Calculated properties

## clean diamond(001)-2×1, neutral Al atom on C's site, 1.01 nm² cell
r²SCAN+rVV10 results
remark: a structure isn't fully relaxed; includes a rearrangement of the surface; the dopant has lost some of that site's bonds
mean length of the Al atom's bonds to the host (in the second atomic layer): 2.01 Å

## outward diffusion of F at the Ir(111) surface, 1.7 F atoms/nm², from its most stable site 2.15 to 4.3 Å deep to that on the surface
rev-vdW-DF2 results
remark: not checked against measurements; the saddle leads to a state with a displaced host atom; not the effective barrier, as the route passes a lower minimum that would trap the atom
energy of the saddle point relative to the starting site (without zero-point energy): 0.49 eV

## (0001) face of wurtzite-structure ZnO after hydroxylation, carrying 5.6 OH bridges per nm², surface Zn atom (bonded to 4 O; 1.3 Å below the adsorbate-free surface's top heavy atom; one of 3 alike) beside reacted ZnEt2 (split into C2H5Zn (on O) and C2H5 (on Zn)), coverage 0.92 per nm²
r²SCAN ΔSCF on r²SCAN+rVV10 geometries results
remark: its lab check passed, but had no case like this; the slab has an unscreened polarization field; the slab's own field lowers the top's lines by roughly 0.2 eV against the substrate's; its calibration, in a metal, may not carry over; other products may be lower
core-level Zn 2p3/2 binding energy (from the vacuum level of the adsorbate-free surface, calibrated to one measured line): 1024.68 eV

## pristine (001) facet of C54-type TiSi2, Mo atom (in Cl3Mo; bonded to 3 Cl, and to 2 Si and 2 Ti of the surface) of reacted MoCl5 (split into Cl3Mo (on Si and Ti) and 2 × Cl (on Ti)), coverage 0.64 per nm²
RPBE ΔSCF on r²SCAN+rVV10 geometries results
remark: its lab check passed, but had no case like this; the thin slab distorts; the surface is metastable, as it has a lower form; may be in another magnetic state; its calibration, in a metal, may not carry over; other products may be lower; about the mean of a spin-split line; less sure for a transition metal in a compound
core-level Mo 3d5/2 binding energy (from the Fermi level, calibrated to one measured line): 227.60 eV